| Crystal | Case | Theory | Remark | Smallest eigenvalue of the static dielectric tensor | Intermediate principal value of the static permittivity tensor | Static dielectric constant κ along the highest-permittivity principal axis |
|---|---|---|---|---|---|---|
| Ruddlesden-Popper Sr5Ti4O13 | (001) film at +2% biaxial strain, space group Cmc21, the ideal Ruddlesden-Popper cell's axes a ≤ b, single domain at 0 K and fixed strain | PBEsol | the same calculation in r2SCAN+rVV10 missed its lab check; the cell is polar, so this may be a frozen ferroelectric's response | 36.3 | 57.5 | 94.3 |
| rocksalt SrO/BaO (111) superlattice | 2 and 1 cation planes in turn, stress-free, space group P-3m1, pseudocubic axes a ≤ b ≤ c, single domain at 0 K and fixed strain | r2SCAN+rVV10 with PBEsol's Born charges and ε∞ | not checked against measurements | 23.0 | 24.5 | 24.5 |
| anatase TiO2 with 1 Sn for Ti in 8 formula units | (101) film at -2% biaxial strain, space group Cm, the ideal anatase cell's axes, single domain at 0 K and fixed strain | LDA | the same calculation in r2SCAN+rVV10 missed its lab check | 20.7 | 34.7 | 54.4 |
| anatase-type TiO2 with 3 Sc on the Ti sublattice and 1 Sc in interstitial positions per 12 formula units | lowest arrangement found, stress-free, space group P1, the ideal anatase cell's axes a ≤ b, single domain at 0 K and fixed strain | LDA | the same calculation in r2SCAN+rVV10 missed its lab check; a very soft mode makes the permittivity uncertain along one axis; functionals disagree over twofold along one direction; the cell is polar, so this may be a frozen ferroelectric's response | 19.3 | 40.6 | 267 |
| TiO2:S (rutile, 1 S_O in 8 f.u.) | stress-free, space group Cm, the ideal rutile cell's axes a ≤ b, single domain at 0 K and fixed strain | PBEsol | the same calculation in r2SCAN+rVV10 missed its lab check; the cell is polar, so this may be a frozen ferroelectric's response; undoped rutile TiO2 comes out much too soft | 27.4 | 95.2 | 96.4 |
| perovskite SrTiO3 with 1 Hf for Ti in 4 formula units | (001) film at +3% biaxial strain, space group P2, pseudocubic axes a ≤ b, single domain at 0 K and fixed strain | LDA | the same calculation in r2SCAN+rVV10 missed its lab check; a very soft mode makes the permittivity uncertain normal to the film; for one orientation of the dopants; the cell is polar, so this may be a frozen ferroelectric's response; its symmetry isn't settled; omits the quantum motion that keeps real SrTiO3 non-polar | 41.4 | 56.0 | 175 |
| RP Ca4Sn3O10 | stress-free, space group P21/c, the ideal Ruddlesden-Popper cell's axes a ≤ b, single domain at 0 K and fixed strain | r2SCAN+rVV10 with PBEsol's Born charges and ε∞ | the Ruddlesden-Popper cell can't hold tilts that may lower it | 13.4 | 13.7 | 15.0 |
| rutile-type TiO2 with 2 substitutional Al on the Ti sublattice and 1 vacancy on the O sublattice per 8-formula-unit cell | lowest arrangement found, (101) film at -1% biaxial strain, space group P1, the ideal rutile cell's axes, single domain at 0 K and fixed strain | r2SCAN+rVV10 with PBEsol's Born charges and ε∞ | this method missed its lab check; undoped rutile TiO2 comes out much too soft | 27.1 | 33.3 | 63.9 |
| rutile cell of 8 TiO2 formula units with 4 Ti replaced with Al and 2 O atoms removed | lowest arrangement found, stress-free, space group P1, the ideal rutile cell's axes a ≤ b, single domain at 0 K and fixed strain | r2SCAN+rVV10 with PBEsol's Born charges and ε∞ | this method missed its lab check; the rutile cell is probably only metastable; undoped rutile TiO2 comes out much too soft | 17.7 | 20.5 | 31.6 |
| rutile-type TiO2 with 2 substitutional Ga on the Ti sublattice and 1 vacancy on the O sublattice per 8-formula-unit cell | lowest arrangement found, (110) film clamped to the lattice of IrO2, space group P1, the ideal rutile cell's axes a ≤ b, single domain at 0 K and fixed strain | LDA | the same calculation in r2SCAN+rVV10 missed its lab check; for one orientation of the dopants; the cell is polar, so this may be a frozen ferroelectric's response; undoped rutile TiO2 comes out much too soft | 43.1 | 71.7 | 111 |
| TiO2:Hf (rutile, 1 Hf_Ti in 8 f.u.) | (001) film at +2% biaxial strain, space group P1, the ideal rutile cell's axes a ≤ b, single domain at 0 K and fixed strain | PBEsol | the same calculation in r2SCAN+rVV10 missed its lab check; functionals disagree on how polar it is; the cell is polar, so this may be a frozen ferroelectric's response; undoped rutile TiO2 comes out much too soft | 158 | 199 | 285 |
| (001)-oriented SrTiO3/SrHfO3 perovskite superlattice | 1 and 1 cation planes in turn, stress-free, space group Pc, pseudocubic axes a ≤ b, single domain at 0 K and fixed strain | PBEsol | the same calculation in r2SCAN+rVV10 missed its lab check; the cell is polar, so this may be a frozen ferroelectric's response; its symmetry isn't settled; omits the quantum motion that keeps real SrTiO3 non-polar | 37.2 | 53.5 | 57.1 |
| perovskite-structured DyAlO3 | stress-free, space group Pnma, pseudocubic axes a ≤ b ≤ c, single domain at 0 K and fixed strain | r2SCAN+rVV10 with PBEsol's Born charges and ε∞ | - | 16.0 | 16.2 | 17.4 |
| rutile TiO2 with 4 interstitial H and 1 Ti vacancy in 16 formula units | lowest arrangement found, stress-free, space group C2/m, the ideal rutile cell's axes a ≤ b, single domain at 0 K and fixed strain | r2SCAN+rVV10 with PBEsol's Born charges and ε∞ | this method missed its lab check; functionals disagree over twofold along one direction; functionals disagree on whether it's polar; undoped rutile TiO2 comes out much too soft | 115 | 145 | 412 |
| rutile TiO2 with 1 Ge for Ti in 8 formula units | stress-free, space group C2/m, the ideal rutile cell's axes a ≤ b, single domain at 0 K and fixed strain | LDA | the same calculation in r2SCAN+rVV10 missed its lab check; undoped rutile TiO2 comes out much too soft | 123 | 132 | 152 |
| perovskite-structured NaTaO3 | (001) film at 0% biaxial strain, space group Pnma, pseudocubic axes a ≤ b, single domain at 0 K and fixed strain | r2SCAN+rVV10 with PBEsol's Born charges and ε∞ | this method missed its lab check; the soft mode is very sensitive to the pseudopotentials | 108 | 111 | 143 |
| Ge-doped SrTiO3 perovskite (1 Ge replacing Ti per 8 f.u.) | stress-free, space group R3, pseudocubic axes a ≤ b ≤ c, single domain at 0 K and fixed strain | PBEsol | the same calculation in r2SCAN+rVV10 missed its lab check; a very soft mode makes the permittivity uncertain along one axis; functionals disagree over twofold along one direction; functionals disagree on whether it's polar; the cell is polar, so this may be a frozen ferroelectric's response; its symmetry isn't settled; omits the quantum motion that keeps real SrTiO3 non-polar | 1000 | 1000 | 1780 |
| layered perovskite Sr3Ti2O7 (Ruddlesden-Popper) with 1 La and 1 Na in place of Sr for every 2 formula units | lowest arrangement found, stress-free, space group P1, the ideal Ruddlesden-Popper cell's axes a ≤ b, single domain at 0 K and fixed strain | PBEsol | the same calculation in r2SCAN+rVV10 missed its lab check; the cell is polar, so this may be a frozen ferroelectric's response | 22.1 | 109 | 140 |
| Ba-doped SrTiO3 perovskite (1 Ba replacing Sr per 4 f.u.) | (111) film clamped to the lattice of SrRuO3, space group Pm, pseudocubic axes a ≤ b ≤ c, single domain at 0 K and fixed strain | r2SCAN+rVV10 with PBEsol's Born charges and ε∞ | this method missed its lab check; functionals disagree over twofold along one direction; functionals disagree on how polar it is; for one orientation of the dopants; the cell is polar, so this may be a frozen ferroelectric's response; omits the quantum motion that keeps real SrTiO3 non-polar | 128 | 227 | 306 |
| TiO2 in the rutile structure with Ti partially replaced by In and Ta (1 and 1, respectively, in 8 formula units) | lowest arrangement found, stress-free, space group P1, the ideal rutile cell's axes a ≤ b, single domain at 0 K and fixed strain | PBEsol | the same calculation in r2SCAN+rVV10 missed its lab check; functionals give different space groups; the cell is polar, so this may be a frozen ferroelectric's response; undoped rutile TiO2 comes out much too soft | 110 | 126 | 253 |
| a (111) superlattice of perovskite SrTiO3 and CaHfO3 | 1 and 1 cation planes in turn, stress-free, space group Pc, pseudocubic axes a ≤ b ≤ c, single domain at 0 K and fixed strain | LDA | the same calculation in r2SCAN+rVV10 missed its lab check; the cell is polar, so this may be a frozen ferroelectric's response; omits the quantum motion that keeps real SrTiO3 non-polar | 41.5 | 45.4 | 48.6 |
| TiO2 in the rutile structure with Nd on 1 of the Ti sites and H on 1 of the interstitial sites in 8 formula units | lowest arrangement found, stress-free, space group P1, the ideal rutile cell's axes a ≤ b, single domain at 0 K and fixed strain | r2SCAN+rVV10 with PBEsol's Born charges and ε∞ | this method missed its lab check; the rutile cell is partly reconstructed; the cell is polar, so this may be a frozen ferroelectric's response; undoped rutile TiO2 comes out much too soft | 21.8 | 53.8 | 66.1 |
| rutile-type TiO2 with 1 substitutional Mg on the Ti sublattice and 1 vacancy on the O sublattice per 8-formula-unit cell | lowest arrangement found, (110) film clamped to the lattice of IrO2, space group P1, the ideal rutile cell's axes a ≤ b, single domain at 0 K and fixed strain | LDA | the same calculation in r2SCAN+rVV10 missed its lab check; functionals disagree on whether it's polar; for one orientation of the dopants; the cell is polar, so this may be a frozen ferroelectric's response; undoped rutile TiO2 comes out much too soft | 50.3 | 63.3 | 97.2 |
| Sn-doped BaTiO3 perovskite (2 Sn replacing Ti per 8 f.u.) | one quasi-random cell, stress-free, space group Cm, pseudocubic axes a ≤ b ≤ c, single domain at 0 K and fixed strain | LDA | the same calculation in r2SCAN+rVV10 missed its lab check; the cell is polar, so this may be a frozen ferroelectric's response | 30.5 | 58.0 | 62.5 |